compound  space group  method  result
CdI2Cl3  P-1  r2SCAN+rVV10  density 4.08 g/cm^3; E_hull (compound itself excluded from the hull) 72 meV atom⁻¹; atomization energy per atom 2.09 eV per atom
RuCuO2  P21/m  r2SCAN  density 7.21 g/cm^3; atomization energy per atom 4.74 eV per atom
Li2B3O4N  Pm  r2SCAN  density 3.04 g/cm^3; E_hull (compound itself excluded from the hull) 86 meV atom⁻¹; atomization energy per atom 6.03 eV per atom
W5O12  P213  r2SCAN+U  density 5.60 g/cm^3